First-principles data

[DD-PBE0] Sr₂LaTaO₆ [P2₁/c]: calculated widest gap near the Fermi level = 6.014 eV, calculated gap between filled and empty levels = 6.014 eV
[DFT-r2SCAN] HfPdSn [P6₃mc]: lattice constant a = 4.479 Å, lattice constant c = 6.896 Å
[r2SCAN+rVV10] WMoO6 [Pm]: formation energy = -2.2 eV/atom
[PET-OMAD-S (machine-learned potential)] Sc3Mo4 [I4/mmm]: volume = 18 Å³/atom